Calculated properties

The (001) surface of PtGe4 (space group P4/nbm) (9.7 Å film) was studied in rev-vdW-DF2, where its work function φ equals 4.74 eV.